First-principles data

A neutral O vacancy (site 3 of 6) in Na4NiTeO6 [P-1] (48-atom cell) was studied in r²SCAN+rVV10, where its net spin magnetisation per cell equals 8 Bohr magnetons and its largest local spin magnetic moment μ_spin equals 1.664 Bohr magnetons. A neutral Al vacancy in Sc2GaAlN4 [I-4] (32-atom cell) was studied in r2SCAN meta-GGA, where its net spin magnetisation per cell equals 1 Bohr magnetons and its largest local spin magnetic moment μ_spin equals 0.196 Bohr magnetons. Within r2SCAN meta-GGA, a neutral Br vacancy (2-fold site) in RbTaSBr4 [C2] (28-atom cell) is found to have a net spin magnetisation per cell of 1 Bohr magnetons and a largest local spin magnetic moment μ_spin of 0.398 Bohr magnetons. Substitutional Au on the Sc site (Au_Sc) (site 1 of 2) in ScY3O6 [No. 148] (1-in-4 replacement) was studied in r2SCAN meta-GGA, where its net spin magnetisation per cell equals 2 Bohr magnetons and its largest local spin magnetic moment μ_spin equals 0.897 Bohr magnetons. A neutral missing Li atom (v_Li) in Li3TaO4 (trilithium tantalate) [No. 217] (calculated in a cell of 32 atoms) was studied in LAK, where its net spin magnetisation per cell equals 0.999 Bohr magnetons and its largest local spin magnetic moment μ_spin equals 0.144 Bohr magnetons. Within r²SCAN+rVV10, substitutional Te on the Se site (Te_Se) in Na2H4NiSe2O10 [No. 2] (1-in-4 replacement) is found to have a net spin magnetisation per cell of 4 Bohr magnetons and a largest local spin magnetic moment μ_spin of 1.717 Bohr magnetons. A neutral Ge-on-I antisite (next to 2 Ge) in Cs2GeI4 [I4/mmm] (35-atom cell) was studied in DD-RSH-CAM, where its net spin magnetisation per cell equals 1 Bohr magnetons and its largest local spin magnetic moment μ_spin equals 0.365 Bohr magnetons. A neutral Se-on-Na antisite in NaAlSe2 [C2/m] (48-atom cell) was studied in DFT-LDA, where its net spin magnetisation per cell equals 1.001 Bohr magnetons and its largest local spin magnetic moment μ_spin equals 0.317 Bohr magnetons. Within DFT (PBEsol), Br substituting for Cl (next to 1 Co) in Cs3CoCl5 [I4/mcm] (1 in 20) is found to have a net spin magnetisation per cell of 12 Bohr magnetons and a largest local spin magnetic moment μ_spin of 2.363 Bohr magnetons. Substitutional As on the S site (As_S) (site 2 of 2) in Zn3Cd3S2Se4 [No. 8] (1-in-6 replacement) was studied in DFT (PBEsol) (remark: doubtful), where its net spin magnetisation per cell equals 0.409 Bohr magnetons and its largest local spin magnetic moment μ_spin equals 0.086 Bohr magnetons. A neutral Ge vacancy (site 2 of 2) in YGe2TaO8 [I-4m2] (36-atom cell) was studied in SCAN, where its net spin magnetisation per cell equals 4 Bohr magnetons and its largest local spin magnetic moment μ_spin equals 0.695 Bohr magnetons. Substitutional Fe on the Si site (Fe_Si) in magnesium metasilicate ilmenite (25% Fe doping) was studied in HSE06 hybrid DFT, where its net spin magnetisation per cell equals 2 Bohr magnetons and its largest local spin magnetic moment μ_spin equals 2.037 Bohr magnetons. SnCd9Se8 [No. 160] (far configuration) was studied in r2SCAN meta-GGA (remark: doubtful), where its net spin magnetisation per cell equals 4 Bohr magnetons and its binding energy Eb of the defect pair (negative for attraction) equals -0.191 eV. Within DFT (PBEsol), a neutral missing F atom (v_F) in RuFrF6 [No. 166] (calculated in a cell of 24 atoms) is found to have a net spin magnetisation per cell of 8 Bohr magnetons and a largest local spin magnetic moment μ_spin of 1.685 Bohr magnetons. Within PBEsol+SOC, substitutional Fe on the Zn site (Fe_Zn) (site 1 of 3) in Zn3Hg2Se5 [No. 8] (1-in-9 replacement) (remark: doubtful: the moment doesn't fit the electron count, so bands are partly filled on this k-mesh) is found to have a net spin magnetisation per cell of 4.207 Bohr magnetons, a largest local spin magnetic moment μ_spin of 3.312 Bohr magnetons and a maximum absolute m_orb over all atomic sites of 0.114 Bohr magnetons. Substitutional Pt on the W site (Pt_W) in SrWO4 (strontium tungsten oxide) [No. 15] (1-in-4 replacement) was studied in r2SCAN meta-GGA, where its net spin magnetisation per cell equals 2 Bohr magnetons and its largest local spin magnetic moment μ_spin equals 0.576 Bohr magnetons. Within r²SCAN+SOC, substitutional Au on the In site (Au_In) in corundum-type diindium trioxide [No. 167] (25% Au doping) is found to have a net spin magnetisation per cell of 1.946 Bohr magnetons, a largest local spin magnetic moment μ_spin of 0.869 Bohr magnetons and a maximum absolute m_orb over all atomic sites of 0.295 Bohr magnetons. Within r²SCAN+rVV10, Bi substituting for Zr in BaZrO3 [I4/mcm] (1 in 8) (remark: doubtful: the moment doesn't fit the electron count, so bands are partly filled on this k-mesh) is found to have a net spin magnetisation per cell of 0.778 Bohr magnetons and a largest local spin magnetic moment μ_spin of 0.140 Bohr magnetons. Within TASK, a neutral missing Cl atom (v_Cl) (site 1 of 6) in FrBrCl3 [No. 1] (calculated in a cell of 30 atoms) is found to have a net spin magnetisation per cell of 1.002 Bohr magnetons and a largest local spin magnetic moment μ_spin of 0.443 Bohr magnetons. Zr substituting for La in Ba2LaTaO6 [R-3] (1 in 4) was studied in OFR2 (remark: doubtful), where its net spin magnetisation per cell equals 0.333 Bohr magnetons and its largest local spin magnetic moment μ_spin equals 0.082 Bohr magnetons. Substitutional Sn on the Ta site (Sn_Ta) in M'-yttrium orthotantalate [No. 13] (1-in-4 replacement) was studied in DFT (PBEsol), where its net spin magnetisation per cell equals 1 Bohr magnetons and its largest local spin magnetic moment μ_spin equals 0.219 Bohr magnetons. Ir substituting for Ru in CaRuO4 [I41/amd] (1 in 8) was studied in SOGGA, where its net spin magnetisation per cell equals 1 Bohr magnetons and its largest local spin magnetic moment μ_spin equals 0.975 Bohr magnetons. Within r²SCAN+D3(BJ)-ATM, Be substituting for Ga (site 2 of 2) in monoclinic Ga2S3 [Cc] (1 in 12) (remark: doubtful) is found to have a net spin magnetisation per cell of 0.345 Bohr magnetons and a largest local spin magnetic moment μ_spin of 0.117 Bohr magnetons. A Re-on-Sn substitution in cadmium stannate (Cd$_{2}$SnO$_{4}$) [Pbam, #55] (1 out of 4) was studied in DFT-LDA (remark: doubtful: the moment doesn't fit the electron count, so bands are partly filled on this k-mesh), where its net spin magnetisation per cell equals 2.604 Bohr magnetons and its largest local spin magnetic moment μ_spin equals 2.007 Bohr magnetons.